When BaSrFeWO6 (space group C2) is calculated with r²SCAN+U, the density is 7.06 g/cm^3 and the ΔE vs. competing phases is 13 meV/atom.
When Re3CoO (space group P-3m1) is calculated with r²SCAN, the density is 15.94 g/cm^3, the ΔE vs. competing phases is 121 meV/atom, the atomisation energy per atom is 6.42 eV per atom and the total density of states (TDOS) at E_F is 0.74 per eV per atom.
When La2ZnGaN2 (space group P4mm) is calculated with r²SCAN, the density is 6.78 g/cm^3, the ΔE vs. competing phases is 90 meV/atom, the atomisation energy per atom is 4.65 eV per atom and the total density of states (TDOS) at E_F is 0.24 per eV per atom.
We ran r²SCAN on Os8Al4Ge3Si6 (space group Cc) and found that its density is 11.12 g/cm^3 and its atomisation energy per atom is 6.06 eV per atom.
When YTa2O5N (space group Pna2_1) is calculated with r²SCAN, the density is 8.22 g/cm^3 and the atomisation energy per atom is 7.40 eV per atom.
We ran PBEsol on Mo2Si3 (space group I4/mmm) and found that its density is 6.80 g/cm^3, its ΔE vs. competing phases is 172 meV/atom and its total density of states (TDOS) at E_F is 0.70 per eV per atom.
When Li4CuAl4Si3 (space group P-43m) is calculated with r²SCAN, the density is 2.31 g/cm^3, the ΔE vs. competing phases is 112 meV/atom, the atomisation energy per atom is 3.36 eV per atom and the total density of states (TDOS) at E_F is 0.25 per eV per atom.
When K2SnSb2 (space group Ibam) is calculated with r²SCAN+rVV10, the density is 3.71 g/cm^3 and the atomisation energy per atom is 2.62 eV per atom.